First-principles data

Hf₀.₅Zr₀.₅O₂:Al (6.25 cat%) in the monoclinic P21/c phase with compensating V_O on 1.56% of sites, lattice-matched to the polar phase's (001) plane under +2% biaxial strain, own minimum-energy orientation, cation disorder from a single Hf₁₅Zr₁₅Al₂O₆₃ SQS by GGA-PBEsol (remark: not checked against measurements) -> energy referenced to the polar Pca21 film -79.2 meV per formula unit
gaseous MoCl2⁺, quartet, cation of: molybdenum dichloride by ωB97X-D3(BJ) -> ZPE 0.066 eV
W(110) (clean surface), reaction [O]* + Hf(NMe2)4 → NMe2* + [O]Hf(NMe2)3 (Hf(NMe2)4 = tetrakis(dimethylamido)hafnium) at a full inhibitor layer of butanoic acid (bound by nPrCOOH → C4H7O* + O* + ½ H2; 4.0 per nm²), 1.48 nm² supercell by r2SCAN+rVV10 (remark: not checked against measurements; from a constrained structure, not a true saddle; the true top may be higher) -> apparent activation energy relative to the separated reactants 1.02 eV, barrier height measured from the adsorbed state 2.00 eV
α-AlF₃(011̄2) with one extra AlF₃ formula unit, ligand transfer F* + HBr → Br* + HF, which hands Br to the added Al atom (originally bonded to 5 F), 1.92 nm² surface cell by r2SCAN+rVV10 -> r(Br-Al) at the TS, bond formed 2.61 Å, r(H-F) at the TS, bond formed 1.16 Å, r(H-Br) at the TS, bond broken 1.68 Å, r(F-Al) at the TS, bond broken 1.81 Å, lower bound on the imaginary frequency of the transition state 246 1/cm
reaction chain-C6* → CCCCC* + C* on Al-terminated γ-TiAl(110), chain-C6: a chain of bare carbon atoms by harmonic transition-state theory on RPBE//rev-vdW-DF2 (remark: the surface itself rearranges; a much lower path may exist) -> decadic logarithm of the forward rate coefficient in s⁻¹ at 200 °C -1.6, decadic logarithm of the forward rate coefficient in s⁻¹ at 300 °C 1.0, decadic logarithm of the forward rate coefficient in s⁻¹ at 400 °C 2.8, log10 of the reverse rate constant in s⁻¹ at 300 °C, per site at unit coverages -1.3
monoclinic (P21/c) ZrO₂ where Al and Ge occupy 6.25% and 3.12% of the cation sites and compensating vacancies occupy 1.56% of the O sites, 0 GPa, Zr₂₉Al₂GeO₆₃ quasirandom supercell, single configuration by r2SCAN+rVV10 -> εr^S (static, mean) 19.4, smallest principal component of the clamped static dielectric tensor 16.8, middle principal static relative permittivity at fixed strain 19.7, maximum principal value of the clamped static dielectric tensor (constant strain) 21.7
asymmetric 104° (2 3̄ 5)/(1̄ 0 1̄) GB in MnP-type NiSi with interstitial C, MLIP stability rank 3/147 (rank 1 most stable), solute coverage 0.79 atoms/nm² by r²SCAN (remark: may depend on the cell's size) -> shortest carbon-silicon distance 1.96 Å, q_Bader(C solute) -2.24 e, V_Voronoi(C solute) 10.3 Å3
bixbyite In2O3 (Ia-3), Si on In's site next to interstitial O, charge +2, spin 1/2, on the In site with 6 O at a mean 2.19 Å, about C1 symmetry, nucleus: O with 1 O at 1.32 Å and 3 In at 2.21 to 2.49 Å, 1.32 Å from the atom with the most spin by HSE -> isotropic part of the ¹⁷O hyperfine tensor -32.6 MHz, axial component of the ¹⁷O hyperfine tensor, (A∥ − A_iso)/2 -62.0 MHz, oxygen-17 quadrupole coupling constant (QCC) -14.7 MHz, electric field gradient asymmetry parameter 0.70, Voronoi spin population of the atom 0.339 electrons, site-projected net spin of s character (PAW sphere) 0.006 electrons